First-principles data

Compound	System	Functional	Remark	¹⁷O quadrupole coupling C_Q (eQV_zz/h) [MHz]
low-density non-crystalline InGaZnO4 (mass density 5.53 g/cm³)	O atom (bonded to 3 In and 1 Zn at 2.12 to 2.18 Å), sample 6, generated by quenching, no defect introduced	LAK on r²SCAN geometries	such values missed their lab check; a learned potential made the glass	2.38